Computed values

compound  symmetry  system  method  remark  result
scandium yttrium oxide (ScYO₃)  #161  [0001] axis strained uniaxially by -2.25%  PET-MAD-S 1.6 (machine-learned potential)  -  strain energy per atom 3.229 meV/atom; uniaxial tensile stress (negative in compression) -3.620 GPa
cuprite Cu₂O  -  (111) plane strained biaxially by +3%, remaining dimensions unchanged  PBE0  doubtful: it includes the strain energy of another functional's geometry  strain energy per atom 18.79 meV/atom
tin platinum telluride (SnPtTe₄)  -  2D sheet, +2.4% in-plane biaxial strain  MACE-MPA-0 (machine-learned potential)  -  strain energy per atom 9.114 meV/atom; avg. in-plane σ_2D (tension > 0) 1.220 N/m
ordered Mg₀.₂₅Zn₀.₇₅O  #156  +2.4% (112̄0) biaxial strain  PET-OMat-S (machine-learned potential)  -  strain energy per atom 8.446 meV/atom; average in-plane stress (tensile positive) 4.574 GPa